DFT results

crystal	symmetry	theory	remark	result
β-PbO	#57	an optimally tuned hybrid (PBE-based, with a spin-orbit correction)	-	theoretical E_g,dir − E_g,fund (OT hybrid functional) 0.30 eV
Bi2(SeO4)(TeO3)2	#15	an optimally tuned hybrid (PBE-based, with a spin-orbit correction)	-	theoretical E_g,dir − E_g,fund (OT hybrid functional) 0.12 eV
AgZn2AlTe4	I-42m	an optimally tuned hybrid (PBE-based, with a spin-orbit correction)	-	theoretical E_g,dir − E_g,fund (OT hybrid functional) 0.00 eV
Cd3(BO3)2	#58	an optimally tuned hybrid (PBE-based, with a spin-orbit correction)	-	theoretical E_g,dir − E_g,fund (OT hybrid functional) 0.00 eV
Mg3WN4	#31	an optimally tuned hybrid (PBE-based, with a spin-orbit correction)	-	theoretical E_g,dir − E_g,fund (OT hybrid functional) 0.07 eV
Ca2Sn3O8	#12	an optimally tuned hybrid (PBE-based, with a spin-orbit correction)	-	theoretical E_g,dir − E_g,fund (OT hybrid functional) 0.28 eV
AlTa3O9	#188	an optimally tuned hybrid (PBE-based, with a spin-orbit correction)	-	theoretical E_g,dir − E_g,fund (OT hybrid functional) 0.19 eV
HoTa7O19	#188	an optimally tuned hybrid (PBE-based)	4f levels left out	theoretical E_g,dir − E_g,fund (OT hybrid functional) 0.00 eV; tuned short-range Hartree–Fock exchange fraction 24.6 %; spread of the Wannier function used for tuning 1.10 Å²